Simulation summary

AgGeSeS2 (C2/m, monoclinic), biaxially strained by +3% in the (001) plane by r2SCAN+D3(BJ) -> near-Fermi-level density of states (DOS, window half-width ≈ 0.2 eV) 0.620 states/eV per atom, elastic strain energy 6.467 meV per atom, average in-plane normal stress (+ tensile, − compressive) 1.489 GPa